Formula  Space group  System  Theory  Remark  Result
BaIn2O4  P21/m  Si substituting for In (site 1 of 2), 1 in 8  r2SCAN+D4  -  substitution energy -0.10 eV
Re2SSe2Te  P-1, No. 2  isolated sheet, layer count 1  rVV10  -  energy of formation -0.23 eV per atom
CsEuS2 (11-20)  R-3m, No. 166  8.3 Å thin film  PBEsol  doubtful: the gap is so narrow that the bands may be crossed or inverted  calculated band gap 0.04 eV
Pd9CuIn2  P4/mmm, No. 123  neutral vacancy on the Pd sublattice (site 1 of 4), 24-atom cell, μi = μi(pure element)  HSE06  doubtful: it includes the strain energy of another functional's geometry  defect formation energy 1.09 eV
Pd5Ag3 (110)  Fmmm, No. 69  11.4 Å thin film  HSE06  -  calculated band gap 0.00 eV
K2BC3N3 (010)  Fdd2, No. 43  10.0 Å thin film  HSE06  -  mean distance to the nearest neighbour 1.572 Å; distance between the film's outermost nuclei 8.956 Å; shortest distance between two atoms 1.168 Å
MgCuP  P4/nmm  (001) surface, 18.3 Å film  sX-LDA  -  electron affinity 3.17 eV
MgCdS2  P-4m2  (100) surface, 6.1 Å film  HISS  -  electron affinity 3.22 eV
AcFBrI  R3m  sheet, 3 layers  HSE06+D3(BJ)  doubtful  electron affinity 2.72 eV
Ir3Rh3TiAl  Fmmm, No. 69  -  vdW-DF3-opt1  -  calculated band gap 0.00 eV
TiSn3S8  P3m1, No. 156  substitutional P on the S site (site 6 of 8), site fraction 1/24  rVV10  doubtful: the moment doesn't fit the electron count, so bands are partly filled on this k-mesh  net spin moment of the cell 0.749 μB; largest spin moment on one atom 0.203 μB
Ca2RuIr3Si4  P-4m2, No. 115  substitutional Pd on the Ru site, site fraction 1/4  r2SCAN  -  density of states within about 0.4 eV of the Fermi level 0.431 states/eV per atom